* bixbyite Y2O3, pair made of a Zr dopant on an Y site and an Al dopant on an Y site, most stable configuration of each charge state: r²SCAN (remark: not checked against measurements) relaxation volume (charge state +2, electron reservoir at the VBM) -18.2 Å³, V_rel (q = +2, EF = CBM) -9.5 Å³